Q: What does rev-vdW-DF2 give for the band of the antisymmetric deformation of CH3 bonded to N (8 modes per cell) at the reacting site after the step O-SiMe3* + SiH(NMe2)3 → O-SiH(NMe2)2* + SiMe3(NMe2) (earlier: SiMe3(NMe2) binds at O-H and loses NMe2 as HNMe2) on α-cristobalite SiO$_2$(101) slab bearing 4.9 single silanols (≡Si-OH) per square nanometer of surface (1.6 nm² cell) (remark: not checked against measurements; the product may have lower forms)?
A: The IR intensity per cell from the dynamic dipole normal to the surface is 19 km/mol.

Q: What does DFT-PBEsol give for the band of the Si-H stretch of SiH bonded to three Si (2 modes per cell) beside the reacting site before the step Ge2H6(g) → GeH3* + GeH3* (at two bonded surface atoms (bare Ge and bare Ge)) on Si(110) surface with all other sites capped by H (1.3 nm² cell) (remark: not checked against measurements; rough, from few k-points)?
A: The sum of the two in-plane components of the infrared intensity per cell is 160 km/mol.

Task: estimate the r²SCAN+rVV10 result for the band of the bend of NH bonded to two Si (the 3rd highest in wavenumber of 3 such; one mode per cell) at the reacting site after the step N-H* + HfI4 → N-HfI3* + HI on β-phase Si$_3$N$_4$ (0001) surface with areal densities of 6.0 NH$_2$/nm² and 6.0 NH/nm² (1.5 nm² cell) (remark: not checked against measurements; the product may have lower forms).
Answer: IR intensity per cell from the dynamic dipole normal to the surface 1.2 km/mol

Q: What does DFT-PBEsol give for the band of the bend of OH bonded to Ga and In (the lower in wavenumber of 2 such; one mode per cell) at the reacting site after the step O-ZrCl3* + H2O → O-ZrCl2(OH)* + HCl (earlier: ZrCl4 binds at O-H and loses Cl as HCl) on OH-terminated amorphous InGaZnO$_4$ (6.9 OH nm⁻²) (1.2 nm² cell) (remark: not checked against measurements; one small patch, and a learned potential made the glass; other bonds also changed, which the equation doesn't show; the product may have lower forms)?
A: The IR intensity per cell from the dynamic dipole normal to the surface is 0.4 km/mol.

Q: What does rev-vdW-DF2 give for the band of the antisymmetric Ge-H stretch of GeH3 bonded to Ge (2 modes per cell) at the reacting site after the step GeH4(g) → GeH3* + H* (at the two atoms of one dimer (bare Ge and bare Ge)) on clean Ge(001)-(2×1) surface (2.6 nm² cell) (remark: not checked against measurements; the product may have lower forms)?
A: The IR intensity per cell from the dynamic dipole normal to the surface is 19 km/mol.

Q: What does DFT-PBEsol give for the band of the symmetric C-H stretch of CH3 bonded to C (2 modes per cell) at the reacting site after the step ZnEt* → Zn* + Et* (earlier: ZnEt2 dissociates at its bond to Et) on adsorbate-free Ir(111) (1.0 nm² cell) (remark: not checked against measurements; the product may have lower forms)?
A: The IR intensity per cell from the dynamic dipole normal to the surface is 0.3 km/mol.

Q: What does r²SCAN+rVV10 give for the band of the bend of NH bonded to three Al (the 2nd highest in wavenumber of 4 such; one mode per cell) at the reacting site before the step N-H* + N-Hf(NH2)3* → (N)2Hf(NH2)2* + NH3 (earlier: HfCl4 binds at N-H and loses Cl as HCl, then NH3 replaces the grafted group's Cl with NH2, releasing HCl (three times)) on NH$_2$/H-terminated AlN(10$\bar{1}$0) (one NH$_2$ on each surface Al, one H on each surface N) (0.9 nm² cell) (remark: not checked against measurements)?
A: The IR intensity per cell from the dynamic dipole normal to the surface is 1.4 km/mol.

Q: What does rev-vdW-DF2 give for the band of the skeletal bend at CH bonded to two C and Ru (mixed with the bend of CH bonded to two C and Ru; skeletal bend at Ru bonded to two C and 9 Ru; the higher in wavenumber of 2 such; one mode per cell) at the reacting site after the step C5H5* → C5H4* + H* (earlier: Cp is adsorbed alone) on bare Ru(0001) (1.0 nm² cell) (remark: not checked against measurements; the product may have lower forms)?
A: The IR intensity per cell from the dynamic dipole normal to the surface is 0.0 km/mol.

Q: What does DFT-PBEsol give for the band of the Mo-O stretch of O bonded to two Cu and Mo (one mode per cell) at the reacting site after the step MoO2Cl2 → MoO2Cl* + Cl* on bare Cu(100) (1.0 nm² cell) (remark: not checked against measurements; the product may have lower forms)?
A: The IR intensity per cell from the dynamic dipole normal to the surface is 0.1 km/mol.

Q: What does r²SCAN+rVV10 give for the band of the rock of CH3 bonded to Si (mixed with the antisymmetric Si-C stretch of CH3 bonded to Si; the 2nd highest in wavenumber of 3 such; 2 modes per cell) at the reacting site after the step O-H* + SiMe3(NMe2) → O-SiMe3* + HNMe2 on Y$_2$O$_3$(111) (bixbyite, hydroxylated, 3.1 bridging OH/nm²) (1.9 nm² cell) (remark: not checked against measurements; the product may have lower forms)?
A: The IR intensity per cell from the dynamic dipole normal to the surface is 6.9 km/mol.

Task: estimate the r²SCAN+rVV10 result for the band of the bend of OH bonded to two Hf (the lower in wavenumber of 2 such; 3 modes per cell) at the reacting site before the step O-H* + TaCl5 → O-TaCl4* + HCl on hydroxylated m-HfO$_2$($\bar{1}$11) with 2.3 terminal and 2.3 bridging OH groups per nm² (1.3 nm² cell) (remark: not checked against measurements).
Answer: IR intensity per cell from the dynamic dipole normal to the surface 82 km/mol

Task: estimate the DFT-PBEsol result for the band of the O-H stretch of OH bonded to two Al (the higher in wavenumber of 2 such; 2 modes per cell) at the reacting site before the step O-H* + Ru(EtCp)2 → O-Ru(EtCp)* + EtCpH on α-Al$_2$O$_3$(0001) (hydroxylated, bridging OH: 15.3 nm⁻²) (1.4 nm² cell) (remark: not checked against measurements).
Answer: IR intensity per cell from the dynamic dipole normal to the surface 23 km/mol